DFT results

amorphous indium zinc oxide with an atomic In:Zn ratio of 1:1, O atom (neighbours In at 2.02 Å (which has 5 O), In at 2.05 Å (5 O), Zn at 2.09 Å (5 O), Zn at 2.33 Å (5 O); 2.54 Å from the defect) at an O vacancy (charge +2; the missing O was bonded to 3 In and 1 Zn; nearest metals Zn at 1.8 Å, In at 2.5 Å, In at 2.7 Å, In at 2.7 Å and Zn at 3.0 Å) by r2SCAN with a full core hole (remark: such values missed their lab check; a learned potential made the glass; includes a lasting rearrangement of the glass) → chemical shift of the O K absorption edge onset vs. the same atom with the defect absent -0.39 eV, O K-edge XAS centroid shift vs. the same atom in the defect-free structure 0.23 eV
a-InGaZnO (In:Ga:Zn = 5:1:3), O atom (bonded to 1 In and 3 Zn; 3.36 Å from the defect) at an O vacancy (charge 0; the missing O was bonded to 2 In, 1 Ga and 1 Zn; nearest metals In at 1.7 Å, In at 1.9 Å, Zn at 2.6 Å, Ga at 3.2 Å and Ga at 3.3 Å) by DFT (r2SCAN) (remark: such values missed their lab check; a learned potential made the glass) → C_Q(¹⁷O) 2.66 MHz, quadrupolar asymmetry parameter η_Q 0.59
CoH(PF3)4* → CoH(PF3)3* + PF3* on the (100) face of CoSi, Co/Si-terminated, with 5.1 CH3 nm⁻² preadsorbed, 1.56 nm² cell by RPBE//rev-vdW-DF2 (remark: it may split as it lands; only an estimate, as no saddle converged; the reactant is unbound in this method, so this means little) → activation barrier relative to the adsorbed reactant 3.23 eV
hydroxyl-covered β-Ga2O3(010) surface bearing 5.8 terminal and 5.8 bridging OH groups nm⁻², reaction O-H* + O-ZnEt* → (O)2Zn* + C2H6 (later ligand exchange; following O-H* + ZnEt2 → O-ZnEt* + C2H6; the grafted Zn is bonded to one O and two OH of the surface), 1.37 nm² cell by ωB97M-V//r2SCAN+rVV10 (remark: r2SCAN+rVV10 missed its lab check on barriers; a higher saddle may lie on the way) → activation energy 1.43 eV, ΔE‡_rev (adsorbed products) 1.79 eV
OH-terminated amorphous HfO2 (6.7 OH nm⁻²), Mo atom (in a molecule with no bond to the surface; bonded to 6 C) of intact adsorbed Mo(CO)6, coverage 0.84 per nm² by HSE06 ΔSCF on r2SCAN+rVV10 geometries (remark: not checked against measurements; one small patch, and a learned potential made the glass; less sure for a transition metal in a compound) → Mo 3d5/2 BE shift from Mo bonded to 6 C in gaseous hexacarbonylmolybdenum -0.82 eV
4H-SiC (P63mc), Cl on C's site next to interstitial F, on the hexagonal site of C, net spin 1 μB at charge +1 and 0 μB at charge 0 by hybrid DFT (HSE06) → offset ΔQ of the potential energy curve minima for charge states +1 and 0 0.92 amu^½ Å, maximum atomic displacement between charge states +1 and 0 0.12 Å
RuO2 (P42/mnm), C migration by the interstitial mechanism, at the highest saddle for diffusion along [001], C next to 2 O by DFT (r2SCAN) (remark: run without spin, though r2SCAN would give the crystal moments) → lower local-mode energy ħω_⊥ of carbon transverse to the path (frozen host) 112 meV, upper local-mode energy ħω_⊥ of carbon transverse to the path (frozen host) 155 meV
V2AlC (P63/mmc, #194), Bi substituting for Al by PBEsol on r2SCAN geometries (remark: not checked against measurements; may not be converged with the cell's size) → heat of solution of bismuth (references: bulk Bi and bulk Al) 1.62 eV
AlN (P63mc), interstitial O at the threading mixed (a+c) dislocation, Burgers vector 1/3⟨11-23⟩, line along [0001], glide plane (1-100), lowest core structure found, one defect per 10.0 Å of line by DFT (r2SCAN) → O nearest-neighbour distance at the dislocation core (q = 0) 1.78 Å, Loewdin partial charge of the oxygen atom at the dislocation core, for overall defect charge 0 -0.82 e, distance from the dislocation core center to the most stable site, q = 0 3.7 Å, excess Voronoi volume of its most stable site in the clean dislocation core, for charge state 0 5.1 %
aqueous HF/H3O⁺ cleavage of the Si-H bond in SiH3-H, 3 further explicit waters, etchant at 1 mol/L, its parts already together, direct path with no adduct by ωB97M-V/SMD//B3LYP-D4 (remark: this method missed its lab check) → Gibbs energy of activation at 25 °C taken as the largest increase from the reactants or any preceding minimum 96.2 kJ mol⁻¹, log10 of the per-bond transition state theory rate in s⁻¹ at 25 °C with 1 M preformed etchant complex -4.1
ordered GeSe0.75S0.25 (P-1), interstitial Mo (Mo_i), an ordered alloy by r2SCAN+rVV10 with HSE06 band edges (remark: a lower state may be missing; unreliable, as a larger cell changes the relaxation energy greatly) → relaxation energy for electron capture in charge state +2 0.37 eV
HfF4(100) with one added HfF4 unit, reaction Hf* + 4 F* + 3 H2(g) → HfH3F(g) + 3 HF(g) at the added Hf atom (originally bonded to 6 F), 1.52 nm² cell by HSE06-D3(BJ)//r2SCAN+rVV10 (remark: r2SCAN+rVV10 missed its lab check on which materials etch) → overall reaction energy, normalized per atom removed 8.08 eV